DFT results

| Crystal | System | Theory | Remark | Result |
|---|---|---|---|---|
| clean anatase TiO2(101) with adsorbed NH | 0.86 intact molecules per nm² | r2SCAN+rVV10 | a bond of the surface opens | shortest bond from adsorbate N to surface Ti 2.02 Å; shortest bond from adsorbate N to surface O 1.40 Å; largest change in N-H bond length on adsorption -0.017 Å |
| Hf(NMe2)4 adsorbed on TiN(111), with a full layer of O in the places of the next N | 0.68 intact molecules per nm² | rev-vdW-DF2 | an idealized termination; a bond of the surface opens | shortest bond from adsorbate N to surface Ti 2.06 Å |
| N(CH3)2 on a C54 TiSi2(131) surface terminated by both Si and Ti atoms (indexed with a < b < c) | - | rev-vdW-DF2 | - | shortest bond from adsorbate N to surface Ti 1.92 Å; longest C-H bond length within the adsorbate 1.11 Å; longest C-N bond length within the adsorbate 1.46 Å |